Computed values

We ran r²SCAN on Hf6NTe2 (P21) (remark: the magnetic order is undecided) and found that its magnetic moment is 0.05 μB per atom.
We ran r²SCAN on Ba2InNbO6 (Fm-3m) and found that its magnetic moment is 0.00 μB per atom.
When tetragonal CsTlTe₂ (I4/mcm, tetragonal) is calculated with r²SCAN+rVV10, the magnetic moment is 0.00 μB per atom.
When Nb3Pd7Te2 (Immm) is calculated with r²SCAN, the magnetic moment is 0.00 μB per atom.
When monoclinic Ba₄Sc₂Hf₂O₁₁ (C2, monoclinic) is calculated with r²SCAN, the magnetic moment is 0.00 μB per atom.
We ran GGA-PBEsol on rhombohedral Ni₃Al₂Te₂ (R3̄m, rhombohedral) and found that its magnetic moment is 0.00 μB per atom.
When orthorhombic V₂MnSi₆ (C222, orthorhombic) is calculated with r²SCAN, the magnetic moment is 0.11 μB per atom.
When triclinic Pd₁₆BeBi₇ (P1̄, triclinic) is calculated with r²SCAN, the magnetic moment is 0.00 μB per atom.
When cubic TcTeS (F4̄3m, cubic) is calculated with r²SCAN+rVV10, the magnetic moment is 0.00 μB per atom.
When β-BBO (barium metaborate) is calculated with r²SCAN+rVV10, the magnetic moment is 0.00 μB per atom.
We ran GGA-PBEsol on orthorhombic TaNbBC (Cmcm, orthorhombic) and found that its magnetic moment is 0.00 μB per atom.
When rutile titanium(IV) oxide (P4₂/mnm, tetragonal) is calculated with r²SCANh, the magnetic moment is 0.00 μB per atom.